Relaxed structures from a DFT study of these cases:
- bulk wurtzite Zn0.67Mg0.33O; ordered alloy with zigzag chains of the rarer cation, stress-free
- bulk AlB2-type ZrB2; stress-free
- a shorted capacitor of wurtzite Zn0.67Mg0.33O (0001) between Zr-ended ZrB2(0001) electrodes; 8 cation planes thick, ordered alloy with zigzag chains of the rarer cation, AlB2-type ZrB2 strained to fit the film, single domain

They can include metastable forms, forms that only their symmetry keeps from distorting, and reference structures, such as a clean host or a free molecule. Many lattices were held, and may come from another functional. Learned potentials proposed many of the starting structures, and made any amorphous part.

A periodic stack of film and electrode (18 B, 8 Mg, 24 O, 16 Zn and 12 Zr atoms), relaxed in r2SCAN+rVV10 with its third lattice vector free:
78
Lattice="5.6074 0 0 -2.8037 4.8578 0 0.9341 -1.7262 33.8429" pbc="T T T"
Zn 3.18 1.938 0.035
Mg 2.001 4.622 0.152
O 5.55 -0.005 1.93
O 0.022 3.297 1.907
O 2.819 1.625 1.969
Mg 1.832 0.021 2.518
Zn -0.913 1.671 2.61
Zn 1.853 3.202 2.65
O 1.832 0.017 4.494
O -0.942 1.639 4.566
O 1.851 3.256 4.589
Mg -0.011 0.017 5.176
Zn 2.779 1.612 5.182
Zn -0.033 3.283 5.192
O 0.021 0.011 7.13
O 2.787 1.621 7.153
O -0.008 3.277 7.16
Zn -0.931 1.627 7.737
Mg 1.861 0.018 7.814
Zn 1.873 3.263 7.775
O -0.938 1.613 9.701
O 1.823 0.02 9.781
O 1.865 3.279 9.755
Zn 2.812 1.647 10.338
Zn -0.028 3.23 10.334
Mg -0.039 0.037 10.437
O 2.872 1.621 12.3
O -0.021 3.198 12.296
O -0.001 0.041 12.42
Mg 1.931 0.005 12.861
Zn 1.852 3.198 12.869
Zn -0.948 1.671 13.137
O 1.947 -0.041 14.781
O 1.849 3.142 14.803
O -0.929 1.594 15.178
Mg 0.068 -0.129 15.28
Zn 2.618 1.556 15.769
Zn 0.114 3.363 15.771
Zn 1.706 -0.16 17.632
Mg -0.914 1.54 17.557
Zn 2.069 3.287 17.628
O -0.92 1.566 19.527
O 1.897 -0.062 19.586
O 1.887 3.171 19.583
Zr 0.017 -0.058 20.785
Zr 2.824 1.56 20.779
Zr 0.018 3.175 20.778
B -1.851 3.179 22.45
B 1.887 -0.06 22.528
B 3.756 -0.063 22.451
B -0.916 1.559 22.521
B 0.955 1.558 22.451
B 1.887 3.179 22.527
Zr 0.017 -0.058 24.248
Zr 2.823 1.56 24.251
Zr 0.018 3.179 24.252
B 1.886 -0.059 26.015
B 3.758 -0.059 25.998
B -0.918 1.562 26.011
B 0.953 1.56 26
B -1.85 3.18 26.002
B 1.889 3.181 26.016
Zr 0.017 -0.054 27.763
Zr 2.821 1.558 27.758
Zr 0.019 3.183 27.759
B -1.85 3.182 29.445
B 1.88 -0.063 29.534
B 3.756 -0.052 29.532
B -0.922 1.577 29.527
B 0.957 1.566 29.53
B 1.898 3.181 29.509
Zr 0.028 -0.129 31.209
Zr 2.847 1.618 31.23
Zr 0.002 3.18 31.245
O 1.078 -1.603 32.374
O 4.033 -1.555 32.935
O 2.532 1.062 33.264
Zn 0.652 1.256 33.786
